Simulation summary

nitrided SiO2/Si(001), Si atom (bonded to 1 O at 1.63 Å, 1 F at 1.64 Å and 2 Si at 2.33 to 2.34 Å; bonded to the added F; 1.3 Å into the Si from the interface) at a regular Si-Si bond with added 2 F (charge 0; 1.3 Å into the Si from the interface) in a stack | PBEsol ΔSCF on HSE06 geometries (remark: atoms' shifts narrowly missed their lab check; one small model of the interface; the frozen core made Si's shifts 12% too large in test molecules) | core-level Si 2p binding-energy shift (relative to the same atom without the defect): 0.94 eV | initial-state part of the Si 2p shift (relative to the same atom without the defect): 0.53 eV | final-state (screening) part of the Si 2p shift (relative to the same atom without the defect): 0.41 eV